## Cu6Fe2SnS8 (P-4m2)
r²SCAN results
remark: not the ground state
formation energy: -0.4 eV per atom

## FeCo4Sn5 (P4/mmm)
r2SCAN+rVV10 results
remark: doubtful: it includes the strain energy of another functional's geometry
formation energy: 0.3 eV per atom

## NbInF3 (Pm-3m)
PBEsol results
atomic volume: 15 Å^3/atom

## NbNiNO (#129)
PBEsol results
atomic volume: 9 Å^3/atom